r2SCAN on HSE06 geometries predicts that aluminum on the zirconium site adjacent to aluminum on the zirconium site ($\mathrm{Al_{Zr}}$–$\mathrm{Al_{Zr}}$) in m-zirconia (charge -1, spin 1/2, about C1 symmetry, nucleus: Zr with 7 O at 2.09 to 2.25 Å, 4.0 Å from the atom with the most spin) (remark: this charge is never the stable one) has a ⁹¹Zr nuclear quadrupole coupling constant (NQCC) of -36.4 MHz and a net spin within the atom's Voronoi cell of 0.001 electrons.
hybrid DFT (HSE06) gives fluorine on the oxygen site adjacent to yttrium on the zirconium site ($\mathrm{F_{O}}$–$\mathrm{Y_{Zr}}$) in ordered Hf$_{0.5}$Zr$_{0.5}$O$_2$ (Pc) (polar orthorhombic phase, Hf and Zr in alternate (001) planes, charge +1, spin 1/2, on the O site with 1 Hf and 2 Zr at a mean 2.11 Å, about C1 symmetry, nucleus: Zr with 7 O at 1.99 to 2.27 Å, 3.11 Å from the atom with the most spin) (remark: a lower, rearranged state exists) a ⁹¹Zr nuclear quadrupole coupling constant (NQCC) of 24.9 MHz, a η$_Q$ of 0.70, a net spin within the atom's Voronoi cell of -0.006 electrons, a net s-electron spin within the atom's projector augmented-wave sphere of -0.001 electrons and a d-projected spin magnetization within the atom's PAW sphere of -0.004 electrons.